C14H22Cd2N6O12 in P-1 by r2SCAN with spin–orbit coupling -> valence spin splitting 0.00 meV, valence spin splitting coefficient α 0.00 eV Å, conduction spin splitting 0.00 meV, conduction spin splitting coefficient α 0.00 eV Å
SrAl2SiO6 in C2/c by r2SCAN with spin–orbit coupling -> valence spin splitting 0.00 meV, valence spin splitting coefficient α 0.00 eV Å, conduction spin splitting 0.00 meV, conduction spin splitting coefficient α 0.00 eV Å
trigonal Tl₃Zn₂SnF₉ in No. 164 by r2SCAN with spin–orbit coupling -> valence spin splitting 0.00 meV, valence spin splitting coefficient α 0.00 eV Å, conduction spin splitting 0.00 meV, conduction spin splitting coefficient α 0.00 eV Å
Na2AlF5 in Cmcm by r2SCAN with spin–orbit coupling -> valence spin splitting 0.00 meV, valence spin splitting coefficient α 0.00 eV Å, conduction spin splitting 0.00 meV, conduction spin splitting coefficient α 0.00 eV Å
orthorhombic CsAu₂PSe₄ in No. 23 by r2SCAN with spin–orbit coupling -> valence spin splitting 39 meV, valence spin splitting coefficient α 0.30 eV Å, conduction spin splitting 21 meV
orthorhombic K₂UAs₂O₉ in No. 59 by r2SCAN with spin–orbit coupling -> valence spin splitting 0.00 meV, valence spin splitting coefficient α 0.00 eV Å, conduction spin splitting 0.00 meV, conduction spin splitting coefficient α 0.00 eV Å
monoclinic BaGa₂GeS₆ in No. 15 by r2SCAN with spin–orbit coupling -> valence spin splitting 0.00 meV, valence spin splitting coefficient α 0.00 eV Å, conduction spin splitting 0.00 meV, conduction spin splitting coefficient α 0.00 eV Å
triclinic C₈H₆BCl₂N in No. 2 by r2SCAN with spin–orbit coupling -> valence spin splitting 0.00 meV, valence spin splitting coefficient α 0.00 eV Å, conduction spin splitting 0.00 meV, conduction spin splitting coefficient α 0.00 eV Å
tetragonal RbKIn₂Te₄ in No. 97 by r2SCAN with spin–orbit coupling -> valence spin splitting 0.00 meV, conduction spin splitting 0.00 meV
orthorhombic Mg₂RhO₂(BO₃) in No. 55 by r2SCAN with spin–orbit coupling -> valence spin splitting 0.00 meV, valence spin splitting coefficient α 0.00 eV Å, conduction spin splitting 0.00 meV, conduction spin splitting coefficient α 0.00 eV Å
orthorhombic K₂MgCl₃F in No. 71 by r2SCAN with spin–orbit coupling -> valence spin splitting 0.00 meV, valence spin splitting coefficient α 0.00 eV Å, conduction spin splitting 0.00 meV, conduction spin splitting coefficient α 0.00 eV Å
orthorhombic SrSnSe₂ in No. 26 by r2SCAN with spin–orbit coupling -> valence spin splitting 35 meV, valence spin splitting coefficient α 0.61 eV Å, conduction spin splitting 42 meV, conduction spin splitting coefficient α 0.98 eV Å
monoclinic C₄H₁₄CdCl₄N₂ in No. 14 by r2SCAN with spin–orbit coupling -> valence spin splitting 0.00 meV, valence spin splitting coefficient α 0.00 eV Å, conduction spin splitting 0.00 meV, conduction spin splitting coefficient α 0.00 eV Å
tetragonal RbLi₂PbF₅ in No. 123 by r2SCAN with spin–orbit coupling -> valence spin splitting 0.00 meV, valence spin splitting coefficient α 0.00 eV Å, conduction spin splitting 0.00 meV, conduction spin splitting coefficient α 0.00 eV Å
orthorhombic SrB₂O₄ in No. 60 by r2SCAN with spin–orbit coupling -> valence spin splitting 0.00 meV, valence spin splitting coefficient α 0.00 eV Å, conduction spin splitting 0.00 meV, conduction spin splitting coefficient α 0.00 eV Å
tetragonal Ta₂Ir₂InSb in No. 122 by r2SCAN with spin–orbit coupling -> valence spin splitting 0.00 meV, valence spin splitting coefficient α 0.06 eV Å, conduction spin splitting 0.00 meV
tetragonal Ba₃SrBr₈ in No. 139 by r2SCAN with spin–orbit coupling -> valence spin splitting 0.00 meV, valence spin splitting coefficient α 0.00 eV Å, conduction spin splitting 0.00 meV, conduction spin splitting coefficient α 0.00 eV Å
orthorhombic Ba₄SrS₅ in No. 71 by r2SCAN with spin–orbit coupling -> valence spin splitting 0.00 meV, valence spin splitting coefficient α 0.00 eV Å, conduction spin splitting 0.00 meV, conduction spin splitting coefficient α 0.00 eV Å
hexagonal NaBaNiH₃ in No. 194 by r2SCAN with spin–orbit coupling -> valence spin splitting 0.00 meV, valence spin splitting coefficient α 0.00 eV Å, conduction spin splitting 0.00 meV, conduction spin splitting coefficient α 0.00 eV Å
monoclinic BiSiF₇ in No. 4 by r2SCAN with spin–orbit coupling -> valence spin splitting 7 meV, conduction spin splitting 100 meV
CeRh2O5 in Pnma by r2SCAN with spin–orbit coupling -> valence spin splitting 0.00 meV, valence spin splitting coefficient α 0.00 eV Å, conduction spin splitting 0.00 meV, conduction spin splitting coefficient α 0.00 eV Å
orthorhombic RbYMgTe₃ in No. 63 by r2SCAN with spin–orbit coupling -> valence spin splitting 0.00 meV, valence spin splitting coefficient α 0.00 eV Å, conduction spin splitting 0.00 meV, conduction spin splitting coefficient α 0.00 eV Å
monoclinic C₈H₁₂ClNO₂ in No. 9 by r2SCAN with spin–orbit coupling -> valence spin splitting 0.00 meV, conduction spin splitting 0.00 meV
orthorhombic Na₂Ga₂GeS₆ in No. 43 by r2SCAN with spin–orbit coupling -> valence spin splitting 0.00 meV, conduction spin splitting 0.00 meV